Simulation summary

4H-silicon carbide, complex formed by magnesium at the silicon position and a vacancy on the silicon sublattice, 4H polytype, charge +1, spin 3/2, on the quasi-cubic site of Si and the quasi-cubic site of Si, about C1 symmetry by HSE06 (remark: such values missed their lab check; a state with opposed spins is lower; the ground state is unsure; not corrected for spin contamination; values under 150 MHz may be the supercell's) => zero-field splitting D (spin-spin part only) -1025 MHz, size of the zero-field splitting E (spin-spin part only) 67 MHz